Computed values

Formula  Space group  Case  Method  Electron affinity χ [eV]
(213̄0) Al₅C₃N surface  P6₃mc, #186  outermost layer Al₃CN, subsurface Al₄C₄, from the bulk band edges  r2SCAN  3.17